DFT results

1. Ge3Si3N8 (space group Pm), Al substituting for Ge (site 3 of 3), 16.7% Al: HSE03 (remark: doubtful) net spin moment of the cell 1 μB
2. 2H-aluminum monophosphide: PBE+D3 (remark: doubtful: it includes the strain energy of another functional's geometry) formation energy -0.70 eV per atom; vs experiment: AlP (F-43m): formation enthalpy -166.5 kJ/mol, or -0.8628 eV/atom (single crystal, 298 K)
3. rubidium hexafluorostannate(IV) (Rb2SnF6) (space group #164), (10-10) facet, d_slab = 5.4 Å: DFT-PBEsol ionization energy 6.83 eV
4. WMo3S6Se2 (space group #8), neutral vacant S site (site 3 of 6), pure-element reservoirs, 24-atom supercell: optB88-vdW formation energy 3.34 eV
5. Pb3STe2 (space group #139): DFT-r2SCAN (remark: doubtful: it includes the strain energy of another functional's geometry) formation energy -0.52 eV per atom
6. Ti3Nb(100) surface (space group #139), d_slab = 8.0 Å: DFT-PBE density of states within about 0.2 eV of the Fermi level 1.954 states/eV per atom
7. LiScTe4 (space group #14): DFT-PBEsol formation energy -0.72 eV per atom
8. Ti2SiGe (space group #47): DFT-PBE lattice constant a 3.670 Å, lattice constant b 3.781 Å, lattice constant c 4.457 Å, density 5.275 g/cm³, mean distance to the nearest neighbour 2.634 Å, mean distance from Ti to its 12 nearest neighbours 2.815 Å